## bare wurtzite ZnO(10-10), etch step COF2(g) → COF (on 1 O and 1 Zn) + F (on 2 Zn) (COF2 breaking its C-F bond), 1.34 nm² cell
rev-vdW-DF2//r2SCAN+rVV10 results
remark: not checked against measurements
reaction energy ΔE$_r$ (product relative to isolated reactants): -2.09 eV

## a shorted capacitor of tetragonal (P4mm) KNbO3 (001) between Ir-ended IrAl(001) electrodes, 17 cation planes thick, ending in KO, CsCl-type IrAl strained to fit the film, abrupt single-domain model
RPBE on r2SCAN+rVV10 geometries results
remark: the same calculation in r2SCAN+rVV10 missed its lab check; the electrode is strained by up to 6.1%; sensitive to the k-mesh; carriers spilled into the film in r2SCAN+rVV10, so barriers and fields reflect a pinned band edge, not the interface; includes any change in the interface's bonding
ΔΦ$_B$ for electrons (P away from electrode − P toward electrode): 0.72 eV

## a shorted capacitor of wurtzite Al0.67Sc0.33N (0001) between Al(111) electrodes, 8 cation planes thick, ordered alloy with zigzag chains of the rarer cation, fcc Al strained to fit the film, abrupt single-domain model, with 1/3 O added for each outermost cation at its top interface
r2SCAN+rVV10 results
remark: not checked against measurements; an electrode reconstructed; such voltages were far off in lab checks, mostly with the wrong sign
built-in bias V$_{bi}$ (TE minus BE electron barrier, D = 0): 0.40 V

## the reaction SiFI* → SiI* + F* on Ni-terminated δ-Ni2Si(100) (axes b < a < c)
rev-vdW-DF2 results
F–Si distance in the transition state, breaking bond: 2.20 Å
imaginary frequency of the transition state (magnitude, rigid slab): 168 cm^-1
transition-state net Bader charge of the adsorbate: -0.34 e
ZPE(TS) − ZPE(reactant state): -0.03 eV